Computed values

Calculations on hexagonal rubidium hydride in P6_3/mmc with PBE (remark: without LO-TO splitting) yield a top zone-centre optical mode of 553 1/cm. Calculations on FeCo2Ni in R-3m with r2SCAN+rVV10 yield a magnetization M of 1.8 Bohr magnetons per atom. With RPBE, we obtain for Ba4AlSn3 in Pmm2 a volume of 41 Å³ per atom. Calculations on Cs2HfF6 in Fm-3m (at 5 GPa) with PBEsol yield a lowest zone-centre optic mode frequency (negative when imaginary) of 83.47 1/cm, an average electronic part of the relative permittivity of 2.429, a n∞ (orientational average) of 1.559 and a linear birefringence (e-ray index minus o-ray index) of 0.000. Calculations on rhombohedral ordered LiCl0.75Br0.25 in R-3m with rev-vdW-DF2 yield a theoretical Eg of 5.0 eV. With LDA, we obtain for orthorhombic AuAgS in Cmcm (remark: doubtful: the gap is so narrow that the bands may be inverted) a mh* (harmonic average over directions) of 0.420 m₀. Calculations on hexagonal AlNb3C2 in P6_3/mmc with PBE yield a mass density of 6.747 g cm⁻³, a mean distance to the closest neighbouring atom of 2.308 Å, an a of 3.124 Å, a lattice constant c of 19.21 Å and an average first-shell bond length around the Nb site of 2.210 Å. With SevenNet-l3i5 (machine-learned potential), we obtain for CdTa2O6 in P42/mnm a volume of 13 Å³ per atom. With optB86b-vdW, we obtain for orthorhombic Sn8NiCo in C222 a volume of 22 Å³ per atom. With PBE, we obtain for a freestanding sheet of ordered W0.25Mo0.75S2 (+3% uniaxial strain along a shortest lattice vector) a CBM depth below vacuum of 4.4 eV. With GFN1-xTB (tight binding), we obtain for cubic nickel disilicide in Fm-3m (-1.5% uniaxial strain along [001]) a strain energy Es of 0.302 meV/atom and a uniaxial stress (+ tensile, − compressive) of -0.335 GPa. With PBE, we obtain for hexagonal Sn4Co8Tm3 in P6_3mc a volume of 17 Å³ per atom.